{"formula": "Ta(NH)F(ads) on nitrogen-terminated ε-TaN(10-11)", "xc": "rev-vdW-DF2", "smallest bond length between Ta of the adsorbate and N of the surface [Å]": 2.06, "shortest bond from adsorbate Ta to surface Ta [Å]": 2.79, "smallest bond length between N of the adsorbate and Ta of the surface [Å]": 2.16, "Ta–F bond length in the adsorbate [Å]": 1.90, "Ta–N bond length in the adsorbate [Å]": 2.02, "N–H bond length in the adsorbate [Å]": 1.03}